Calculated properties

tetragonal P₂O₂Te (I4/mmm, No. 139) / rMS-RPBEl / N(E) within ~0.2 eV of E_F 0.241 states/eV per atom
hexagonal PdAu (P6̄m2, No. 187) / HSE06 hybrid DFT / N(E) within ~0.2 eV of E_F 0.351 states/eV per atom / average Fermi velocity 9.830 10⁵ m/s